Calculated properties

Calculations on tetragonal MnFeCo2 intermetallic in I-4m2 with HSE12 yield an average DOS within approximately ±0.4 eV of the Fermi level of 0.308 states/eV per atom, a spin polarisation of the electronic states near the Fermi level of -39.62 % and a maximum local spin moment of 3.792 Bohr magnetons.